With r2SCAN+rVV10, we obtain for a wurtzite Al<sub>0.67</sub>Sc<sub>0.33</sub>N(0001) film sandwiched between Ti-terminated TiN(111) electrodes under short-circuit conditions (8 cation planes thick, ordered alloy with zigzag chains of the rarer cation, rock-salt TiN strained to fit the film, abrupt single-domain model, with Ru in place of the metal of the electrode's first plane at its top interface) (remark: not checked against measurements; the electrode is strained by up to 5.6%; an electrode reconstructed) an up-minus-down polarization difference in n-type SBH, averaged over both electrodes of -0.47 eV, an excess energy of the P↑ state over the P↓ state of -1.83 J/m² and a first-order offset voltage applied to the top electrode to make P<sub>up</sub> and P<sub>down</sub> equally stable of 0.83 V.
With TASK on r2SCAN+rVV10 geometries, we obtain for a metal-ferroelectric-metal stack of (111)-oriented Pca2_1 Hf<sub>0.5</sub>Zr<sub>0.5</sub>O<sub>2</sub> and Rh(111) electrodes at zero bias (6 cation planes thick, ordered alloy, fcc Rh strained to fit the film, abrupt single-domain model, polarization counted from cubic fluorite, with 1/2 O removed and 1/2 F added for each outermost cation at its top interface) (remark: not checked against measurements) an up-minus-down polarization difference in n-type SBH, averaged over both electrodes of 0.06 eV.
With PBEsol on r2SCAN+rVV10 geometries, we obtain for an orthorhombic (Pca2_1) HfO<sub>2</sub>(111) ferroelectric capacitor with Ru(0001) electrodes at zero bias (6 cation planes thick, hcp Ru strained to fit the film, abrupt single-domain model, polarization counted from cubic fluorite, with 1/2 O added for each outermost cation at its top interface) (remark: not checked against measurements) an up-minus-down polarization difference in n-type SBH, averaged over both electrodes of 0.00 eV and an excess energy of the P↑ state over the P↓ state of -0.50 J/m².